Calculated properties

LDA (SIESTA, on a learned potential's structure, single-ζ) gives a Σ3(111) grain boundary in Mo with O in hole 1 a specific resistance of 0.8231 fΩ m².
LDA (CP2K, unrelaxed, minimal basis) predicts that a (11-24) grain boundary in Ru has a specific resistance of 0.4779 fΩ m².
LDA (CP2K, unrelaxed, minimal basis) gives a Σ17(410) copper grain boundary with sulfur replacing the host atoms at the roomy site and the tight site a specific resistance of 0.662 fΩ m².